Simulation summary

- TiPdAu6 (space group C2/m): r2SCAN meta-GGA volume 17 Å³ per atom